Computed values

ZrVSi/CdTe(110) contact
functional: DFT-r2SCAN
γ$_{int}$: 0.92 J m⁻²

ZrSi2 on SiGe(110)
functional: DFT-r2SCAN
γ$_{int}$: 1.15 J m⁻²

TiGe2 on β-Ga2O3(010)
functional: DFT-r2SCAN
γ$_{int}$: -0.16 J m⁻²

Er$_3$Si$_5$/Si(110) contact, with S segregation
functional: DFT-r2SCAN
γ$_{int}$: -0.21 J m⁻²